{"formula": "amorphous-phase InGaZnO4", "case": "In atom (bonded to 5 O; 3.91 Å from the defect) at an O vacancy (charge 0; the missing O was bonded to 1 In, 2 Ga and 1 Zn; nearest metals Ga at 1.5 Å, Ga at 1.7 Å, Zn at 2.2 Å, In at 2.4 Å and Ga at 3.5 Å)", "xc": "r2SCAN meta-GGA", "remark": "such values missed their lab check, which had only other elements; a learned potential made the glass", "¹¹⁵In quadrupole coupling C_Q (eQV_zz/h) [MHz]": 93, "quadrupolar asymmetry parameter η_Q": 0.71}